| crystal | symmetry | case | method | remark | result |
|---|---|---|---|---|---|
| Ba2CuPd3Zn4 | C222 | - | PET-OMat-S (machine-learned potential) | without LO-TO splitting | top zone-centre optical mode 181 1/cm |
| Cu2MoO4 | C2/c | - | PBEsol+DMFT | - | maximum PM-phase persistent d-shell moment 0.036 μB; largest instantaneous d-shell moment m_inst 1.583 μB |
| CsIF2 | P6_3/mmc | - | PBEsol | - | total (electronic + ionic) dielectric constant 5.6 |
| Cd3STe2 | Imm2 | -1% biaxial strain in the (001) plane | LDA | - | conduction-band effective mass 0.06 m_e |